Simulation summary

crystal & method & calculated energy band gap [eV] & experiment \\
\hline
LiNbO3-type lithium tantalate & HSE06+D3 & 5.5 & band gap = 4.8 eV \\